Calculated properties

formula, space group, theory, electronic DOS in a window of about ±0.4 eV centered on the Fermi energy [states/eV per atom]
TiSi (titanium silicide), Cmmm, LDA, 0.598